1. orthorhombic K2MgSb2Sr (space group Pmc21): HSEsol enthalpy of formation -0.81 eV atom⁻¹
2. rhombohedral MgN3Ti6 (space group R-3m): r²SCAN enthalpy of formation -1.26 eV atom⁻¹
3. hexagonal Sb5U3V (space group P63/mcm): r2SCAN+rVV10 enthalpy of formation -0.58 eV atom⁻¹
4. tetragonal CoIr5ScU (space group P4/mmm): PBE enthalpy of formation -0.58 eV atom⁻¹
5. tetragonal Al2ZnZr (space group I4/mmm): r²SCAN enthalpy of formation -0.44 eV atom⁻¹
6. cubic Al4Ir3Mo (space group Im-3m): PBE enthalpy of formation -0.66 eV atom⁻¹
7. cubic H4Si (space group I-43m): r2SCAN+D3 enthalpy of formation 0.00 eV atom⁻¹
8. SrBr2 (space group Pnma): r2SCAN+rVV10 enthalpy of formation -2.36 eV atom⁻¹ [expt.: SrBr2 (P4/n): formation enthalpy -171 kcal/mol (298 K)]